Simulation summary

1. Ni12Sc2P7 (P-6), compare: mixture: PBEsol against the same mixture PBEsol decomposition energy ΔE_decomp (compound minus competing-phase mixture) -41 meV per atom
2. BeMgSi2P4 (I-4), compare: mixture: PBEsol against the same mixture relaxed again PBEsol decomposition energy ΔE_decomp (compound minus competing-phase mixture) 53 meV per atom